| Formula | Space group | Case | Functional | Remark | Result | expt. |
|---|---|---|---|---|---|---|
| Co2Ni2SiGe | Pm | - | MACE-MPA-0 (machine-learned potential) | - | energy of formation -0.36 eV/atom | - |
| Si3C | Pmn21 | (100) surface, 5.0 Å film | GGA-PBEsol | - | surface energy 1.45 J/m2 | - |
| Ge | I4_1/amd, tetragonal | Vac_Ge (q = 0), under +1% of biaxial strain in the (001) plane, 32-atom cell, from the pure elements | GGA-PBE | doubtful: it includes the strain energy of another functional's geometry | defect formation energy 2.10 eV | Ge (diamond cubic, Fd-3m): vacancy formation energy 2 eV (approximate, charged vacancies, quenching) |
| IrCuGe2 | Pnnm | - | PET-MAD-S 1.6 (machine-learned potential) | - | bulk modulus 149 GPa | - |
| MoPBr | P63mc | sheet, 1 layer | DFT-LDA | doubtful | electron affinity 6.01 eV | - |
| TiIrSi2 | P21/m | (010) surface, 6.0 Å film | GGA-PBEsol | - | mean distance to the nearest neighbour 2.405 Å; distance between the film's outermost nuclei 4.329 Å; shortest distance between two atoms 2.259 Å | - |
| BiLi2NbO6(11-20) surface | R-3, rhombohedral | 7.9 Å film | MACE-MPA-0 (machine-learned potential) | - | surface energy 0.72 J/m2 | - |
| GeO4Si(100) surface | Cmmm, orthorhombic | 6.1 Å film | r²SCAN | - | surface energy 1.11 J/m2 | - |
| fluorite-type NbH2 | Fm-3m | neutral Nb vacancy, 48-atom cell | GGA-PBEsol | - | density of states within about 0.4 eV of the Fermi level 0.363 states/eV per atom | - |
| rutile HfO2(001) surface | - | 9.7 Å film | r²SCAN | - | surface energy 1.95 J/m2 | - |
| MoSSe | - | Bi_Mo (next to 4 S and 2 Se) in a sheet, 8.33% Bi | GGA-PBEsol | - | ionization energy 5.33 eV | - |
| Ba2TiSnO6 | P4/mmm | - | r²SCAN | doubtful: it includes the strain energy of another functional's geometry | energy of formation -2.95 eV/atom | - |
| Li5O5Sb | C2/m, monoclinic | H_i (q = 0), 44-atom cell, from the pure elements | r²SCAN | doubtful: it includes the strain energy of another functional's geometry | defect formation energy 2.31 eV | - |
| AsIn3PSb | P3m1, trigonal | - | HSE03 | - | calculated band gap 0.00 eV | - |
| AgAuBa2Bi2(11-20) surface | P-6m2, hexagonal | 5.0 Å film | SevenNet-0 (machine-learned potential) | - | surface energy 0.39 J/m2 | - |
| Hf2O8SiSn | Pm, monoclinic | - | GGA-PBE | doubtful: it includes the strain energy of another functional's geometry | energy of mixing from HfSnO4 and HfSiO4 in the Pmn21 structure 19.92 meV/atom | - |
| CSi(11-20) surface | P6_3/mmc, hexagonal | 7.1 Å film | GGA-PBE | - | work function 5.33 eV | CSi (phase not stated): work function 3.5 eV (thermionic emission) |
| GeSnW | C2/m, monoclinic | - | r²SCAN | - | calculated band gap 0.00 eV | - |
| TaMnIrAl | F-43m | (110) surface, 8.5 Å film | GGA-PBE | doubtful | work function 4.61 eV | - |
| Ru2ZnGe | P4/mmm | neutral Zn-on-Ge antisite, 32-atom cell, from the pure elements | SevenNet-l3i5 (machine-learned potential) | - | defect formation energy 0.54 eV | - |
| Ge3N4 | I-43d, cubic | C_N, 6.25% C | GGA-PBE | - | lattice constant a 6.897 Å; mean distance from the doped site to its 3 nearest neighbours 1.917 Å; change in volume per atom 1.026 % | - |
| BiIn2Sb | P4mm, tetragonal | two-dimensional (2D) nanosheet, 2 layers | r2SCAN+D3(BJ) | - | work function 4.86 eV | - |
| HfN5Ti4(001) surface | Immm, orthorhombic | 15.1 Å film | r2SCAN+rVV10 | doubtful: it includes the strain energy of another functional's geometry | surface energy 3.26 J/m2 | - |
| C2TaZr(110) surface | P4/mmm, tetragonal | 9.2 Å film | GGA-PBE | - | mean distance to the nearest neighbour 2.215 Å; distance between the film's outermost nuclei 6.953 Å; shortest distance between two atoms 2.075 Å | - |